{"compound": "Ga₄Ge₃", "space_group": "#12", "system": "in the Sn₄Ge₃ lattice", "method": "DFT (PBE)", "average distance from each atom to its closest neighbor [Å]": 2.891, "mean first-shell distance at the Ga site [Å]": 3.329}
{"compound": "RbCuO", "space_group": "I4/mmm", "method": "DFT (PBEsol)", "E_form [eV atom⁻¹]": -0.98}
{"compound": "MgCaNH", "space_group": "#5", "method": "PET-OMat-S (machine-learned potential)", "B_0 [GPa]": 69}
{"compound": "SnZrSr₂O₆", "space_group": "#25", "method": "rigid-ion Morse (force field)", "remark": "doubtful; without LO-TO splitting", "highest phonon wavenumber at q = 0 (without LO–TO splitting) [cm⁻¹]": 918}